First-principles data

r2SCAN predicts that the (110) surface of La2InGe2 (lanthanum indium germanide) (P4/mbm) (Ge-terminated, with La2Ge2 beneath) has a work function of 3.95 eV.

r2SCAN predicts that the (100) surface of La3Ni4Al2 intermetallic (C2/m) (Ni-terminated, with La beneath) has a work function of 2.92 eV.